DFT results

Crystal  Space group  Theory  Minimum Ni–S interatomic distance [Å]  Minimum Pu–S interatomic distance [Å]  Minimum Ca–S interatomic distance [Å]
CaNiPuS3  Cmcm  r2SCAN  2.28  2.74  2.85